Simulation summary

the product complex of the gas-phase protolysis TaH3Cl2 + H2 → TaH4Cl + HCl, singlet | ωB97X-D3(BJ) | Ta-Cl distance (bond that the reaction breaks): 2.65 Å | Ta-Cl Mayer bond order (bond that the reaction breaks): 0.36 | H-H distance (bond that the reaction breaks): 2.67 Å | H-H Mayer bond order (bond that the reaction breaks): 0.00 | Ta-H distance (bond that the reaction forms): 1.77 Å | Ta-H Mayer bond order (bond that the reaction forms): 0.97